free-standing wurtzite (P6_3mc) AlN(10-10) slab with 6 cation layers, 1 Sc (on Al) per 92 Å² 3×2 cell, clean faces, dopants in the first cation layer by r2SCAN+rVV10 (remark: this method missed its lab check) → dopant segregation energy referenced to the mid-film site, negative when segregation is favored -1.140 eV per Sc